formula	symmetry	functional	volume [Å^3/atom]
hexagonal KMgI3	P63/m	r²SCAN+rVV10	38.3